Computed values

According to EAM (force field), tetragonal ZrCoCu2 (I4/mmm) (remark: doubtful: it relaxed to a cell whose proportions differ from the given one's by over 8%; without LO-TO splitting) has a highest Γ-point phonon frequency of 285 1/cm.
At the SevenNet-l3i5 (machine-learned potential) level, orthorhombic CuBSe2 (Pna2_1) (remark: without LO-TO splitting) shows a highest Γ-point phonon frequency of 589 1/cm.
At the GGA-PBEsol level, cubic ordered Mg2Si0.25Sn0.75 (Pm-3m) (remark: without LO-TO splitting) shows a highest Γ-point phonon frequency of 293 1/cm.
At the GGA-PBEsol level, tetragonal MnCo4Al5 (P4/mmm) (remark: without LO-TO splitting) shows a highest Γ-point phonon frequency of 417 1/cm.
At the GGA-PBEsol level, tetragonal RuRh8 (I4/mmm) (remark: without LO-TO splitting) shows a highest Γ-point phonon frequency of 241 1/cm.
According to GGA-PBEsol, Ca2CuAl3 (P63/mmc) (remark: without LO-TO splitting) has a highest Γ-point phonon frequency of 344 1/cm.
According to LDA, trigonal TiSn2S6 (P-31m) (remark: doubtful: it relaxed to a cell whose proportions differ from the given one's by over 8%; without LO-TO splitting) has a highest Γ-point phonon frequency of 333 1/cm.
At the rVV10 level, monoclinic ordered ZrSnS3.5Se0.5 (Pm) (remark: without LO-TO splitting) shows a highest Γ-point phonon frequency of 311 1/cm.
At the rVV10 level, monoclinic PbCdBr2I2 (C2/m) (remark: without LO-TO splitting) shows a highest Γ-point phonon frequency of 129 1/cm.
According to PET-MAD-S 1.6 (machine-learned potential), orthorhombic FrNa2P (Pmmn) (remark: without LO-TO splitting) has a highest Γ-point phonon frequency of 225 1/cm.
According to PET-MAD-S 1.6 (machine-learned potential), monoclinic Y3Sc7 (C2/m) (remark: without LO-TO splitting) has a highest Γ-point phonon frequency of 183 1/cm.
According to SevenNet-l3i5 (machine-learned potential), rhombohedral Pb2TaRuO6 (R-3) (remark: without LO-TO splitting) has a highest Γ-point phonon frequency of 790 1/cm.